{"formula": "SiClF₃ adsorbate on a Ni/Si-terminated NiSi(010) slab (bulk axes b < a < c)", "xc": "rev-vdW-DF2", "remark": "this method missed its lab check", "energy of adsorption (negative = exothermic) [eV]": -0.26, "reaction energy of formation from gaseous HF, SiH₄, HCl and H₂ [eV]": -4.89}
{"formula": "SiMe3(NHSiMe3) adsorbed on a free monolayer of MoS2, with one top S in 16 missing", "case": "molecular adsorption, coverage 0.72 nm⁻²", "xc": "r²SCAN+rVV10", "remark": "not checked against measurements", "adsorption energy, defined as E(adsorbate/surface) − E(surface) − E(free adsorbate) [eV]": -0.63}
{"formula": "EtI adsorbed on bare Ru(0001)", "case": "molecular adsorption, coverage 0.99 nm⁻²", "xc": "r²SCAN+rVV10", "remark": "this method missed its lab check; at best metastable, as a reacted form is lower in r2SCAN+rVV10", "adsorption energy, defined as E(adsorbate/surface) − E(surface) − E(free adsorbate) [eV]": -1.62}
{"formula": "AlCl3 adsorbed on bare Al(111)", "case": "coverage 0.91 per nm², intact", "xc": "vdW-DF2", "remark": "the same calculation in r2SCAN+rVV10 missed its lab check; counts from the monomer, though the vapour can be largely dimers", "adsorption energy, defined as E(adsorbate/surface) − E(surface) − E(free adsorbate) [eV]": -0.98}